Calculated properties

## α-quartz SiO2, P replacing Si paired with a F interstitial defect, charge +1, C1 symmetry
r2SCAN meta-GGA results
mean distance from P to 4 O neighbours (for the defect's P): 1.527 Å
bond length F-Si (at the defect): 1.661 Å
net spin moment: 1 μB